Computed values

A W atom (in C2H5F4W; bonded to 4 F and C, and to O of the surface) of the adsorbed product of the step O-WF5* + BEt3 → O-WEtF4* + BEt2F (earlier: WF6 binds at O-H and loses F as HF) on α-cristobalite SiO₂(101) surface with 4.9 single silanol groups per nm² (coverage 0.61 per nm²) was studied in HSE06 ΔSCF on r2SCAN+rVV10 geometries (remark: its lab check passed, but had no case like this; its calibration, in a metal, may not carry over; the product may have lower forms; less sure, as electrons probably drifted into a level that the hole pulls down; functionals disagree widely; less sure for a transition metal in a compound), where its core-level W 4f7/2 binding energy (from the vacuum level of the adsorbate-free surface, calibrated to one measured line) equals 43.59 eV.
Within r2SCAN ΔSCF, a Zn atom (with a share of the trapped electrons; neighbours O at 1.96, 1.99 and 2.11 Å; nearest metal Ga at 2.46 Å; 3.58 Å from the defect) at interstitial H (charge -1; as a hydroxyl; nearest metals In at 2.6 Å, Zn at 2.6 Å, Ga at 2.7 Å, In at 2.7 Å and In at 2.7 Å) in am-InGaZnO₄ (remark: not checked against measurements; a learned potential made the glass; metals trap two of the electrons, and in HSE06 such forms are almost never as stable as charge +1; without the cell's charged background, about 0.2 eV higher per unit of positive charge) is found to have a core-level Zn 2p binding-energy shift (relative to its element's mean in the defect-free film) of 0.08 eV.
a free-standing (110) film of 6 cation layers cut from tetragonal (P42/nmc) HfO2 (indexed on a 3.6 × 3.6 × 5.2 Å cell, with 1 × (O replaced by 2 F) on each face per 26 Å² cell) was studied in r2SCAN+rVV10 (remark: not checked against measurements; it may have no barrier to the lower form; only metastable), where its effective coordination number in cation layer 1 (counted from the face with the higher vacuum level) equals 6.1, its effective coordination number in cation layer 2 (counted from the face with the higher vacuum level) equals 7.0, its effective coordination number in cation layer 3 (counted from the face with the higher vacuum level) equals 6.6, its effective coordination number in cation layer 4 (counted from the face with the higher vacuum level) equals 6.7, its effective coordination number in cation layer 5 (counted from the face with the higher vacuum level) equals 7.0 and its effective coordination number in cation layer 6 (counted from the face with the higher vacuum level) equals 6.2.
Ru(chd)(CO)3 adsorbed on Ru(10-11) (chd: 1,3-cyclohexadiene) was studied in optB88-vdW//rev-vdW-DF2 (remark: the same calculation in rev-vdW-DF2 missed its lab check; some starts fell apart, so it may be short-lived), where its adsorption energy (negative if bound) equals -4.17 eV and its formation energy (against Ru(s), CH4(g), H2O(g) and H2(g)) equals 7.52 eV.
The recoil ejection of SiF from the surface of p(2×2)-reconstructed Si(100) slab (initially adsorbate-free, tilted dimers) with HF added at an areal density of 3.4 nm⁻² (kick along the outward normal to the group SiF as a whole, which has 3 Si-Si bonds to the surface and whose Si lies 1.51 Å below the highest atom, 1.18 nm² cell at 0 K, one trajectory after a recoil of 8.667 eV) was studied in r2SCAN molecular dynamics, where its rise of the SiF (at 100.3 fs) equals 3.51 Å, its rise of the SiF (at 127.3 fs) equals 4.02 Å and its rise of the SiF (at 158.8 fs) equals 4.52 Å.